Calculated properties

Q: What does r2SCAN give for GaHf2Ni9 (space group P4/mmm)?
A: The rigidity modulus is 93.8 GPa, the Young's modulus of elasticity is 243 GPa, the Poisson's ratio is 0.30, the density is 10.9 g/cm³, the bulk modulus B is 200 GPa and the universal anisotropy is 0.60.

Q: What does r2SCAN give for AsNV2 (space group P63/mmc)?
A: The mean Bader basin volume V_Bader of V is 8.9 Å3, the mean Bader basin volume V_Bader of As is 19.4 Å3 and the mean Bader basin volume V_Bader of N is 10.5 Å3.

Q: What does r2SCAN give for O9P2Sn4 (space group P-1)?
A: The average Sn Bader charge is 1.44 e, the average P Bader charge is 3.88 e and the average O Bader charge is -1.50 e.

Q: What does r2SCAN give for Bi2Rh2O7 (space group Fd-3m)?
A: The unscreened free-electron (Drude) plasma energy is 2.27 eV, the lowest bulk plasmon energy is 8.93 eV, the fraction of incident sunlight absorbed by an opaque specimen is 70 %, the luminous transmittance T_lum for a 10 nm thin film is 77 % and the average interband ε₂ between 800 and 2500 nm is 8.3.

Q: What does HSE06 give for AsAuBr6Tl2 (space group P1)?
A: The computed band gap is 2.52 eV.

Q: What does r2SCAN give for CaCsCuF6 (space group Imma)?
A: The average Cs Bader charge is 0.94 e, the average Ca Bader charge is 1.69 e, the average Cu Bader charge is 1.76 e and the average F Bader charge is -0.73 e.

Task: estimate the r2SCAN+rVV10 result for Cl8H2NpTl (space group P-1).
Answer: average electron effective mass 9.00 m₀

Task: estimate the r2SCAN result for BiC2Y3 (space group P63/mmc).
Answer: centroid of the occupied Bi 6p PDOS (E_F = 0) -2.23 eV

Task: estimate the r2SCAN+U result for Fe2O6SnTl (space group P1).
Answer: atomic volume 11.8 Å³ per atom

Q: What does r2SCAN+rVV10 give for CoVSe3 (space group Ama2)?
A: The net spin moment is 0.00 Bohr magnetons per atom.

Task: estimate the r2SCAN result for Cu2S2SeSn (space group Cmc21).
Answer: density of electronic states at ε_F 0.004 per eV per atom

Task: estimate the r2SCAN result for Pt2RhV (space group Ama2).
Answer: plasma frequency ω_p 3.22 eV, rms Fermi velocity ⟨v_F²⟩^(1/2) 2.71 ×10⁵ m/s, product of resistivity and mean free path 14.7 ×10⁻¹⁶ Ω m², lowest Drude plasma frequency 2.44 eV, max. plasma freq. 3.57 eV and best-axis ρλ 12.3 ×10⁻¹⁶ Ω m²

Q: What does r2SCAN+rVV10 give for C15H14BrNO3 (space group P-1)?
A: The formation enthalpy is -0.13 eV atom⁻¹.

Q: What does r2SCAN give for BaGa3Ni (space group I4mm)?
A: The width of the energy range where the principal components of Re ε differ in sign is 0.00 eV and the average interband ε₂ between 800 and 2500 nm is 36.

Task: estimate the r2SCAN result for Ru2Ta3W (space group P4/mmm).
Answer: formation enthalpy -0.33 eV atom⁻¹

Q: What does r2SCAN give for Sc4BiAsTe2 (space group P2/m)?
A: The unscreened free-electron (Drude) plasma energy is 3.28 eV, the minimum unscreened ħω_p over polarizations is 2.81 eV, the lowest bulk plasmon energy is 16.38 eV, the fraction of incident sunlight absorbed by an opaque specimen is 61 %, the luminous transmittance T_lum for a 10 nm thin film is 43 % and the width of the energy range where the principal components of Re ε differ in sign is 0.00 eV.

Q: What does r2SCAN+rVV10 give for K2CuBr2Cl2 (space group Cmmm)?
A: The net spin moment is 0.00 Bohr magnetons per atom.

Q: What does r2SCAN give for Au6CuPd5 (space group Immm)?
A: The width of the energy range where the principal components of Re ε differ in sign is 0.00 eV and the average interband ε₂ between 800 and 2500 nm is 26.

Task: estimate the r2SCAN+rVV10 result for Na4P2Se6 (space group Cmce).
Answer: atomic volume 25.5 Å³ per atom

Task: estimate the r2SCAN result for Ge2MgNa4Se6 (space group C2).
Answer: Ge 4s orbital occupancy per atom 1.3, normalized first moment of the occupied Ge 4s projected density of states about the VBM -8.95 eV, Ge 4p orbital occupancy per atom 2.4, Se 4p orbital occupancy per atom 4.9 and normalized first moment of the occupied Se 4p projected density of states about the VBM -1.65 eV

Q: What does r2SCAN give for Cr8Mn (space group I4/mmm)?
A: The plasma frequency ω_p is 2.32 eV, the rms Fermi velocity ⟨v_F²⟩^(1/2) is 2.70 ×10⁵ m/s, the product of resistivity and mean free path is 26.2 ×10⁻¹⁶ Ω m², the lowest Drude plasma frequency is 2.16 eV, the max. plasma freq. is 2.40 eV and the best-axis ρλ is 24.6 ×10⁻¹⁶ Ω m².

Q: What does r2SCAN+U give for Sr2LaPuO6 (space group P21/c)?
A: The absolute value of eQV_zz/h at the lanthanum nucleus is 32.0 MHz and the frequency of the uppermost La NQR line is 6.62 MHz.

Task: estimate the r2SCAN+rVV10 result for PuCl3 (space group R-3).
Answer: formation enthalpy -2.41 eV atom⁻¹
In the lab, PuCl3 (P63/m) shows a formation enthalpy of -949.4 kJ/mol (298 K).

Q: What does r2SCAN give for Ac2SbH3 (space group C2/m)?
A: The electron m* at 3° relative to the a–b plane normal is 0.36 m₀, the electron effective mass along [010] is 0.42 m₀ and the effective electron mass at 3° to the a direction is 0.68 m₀.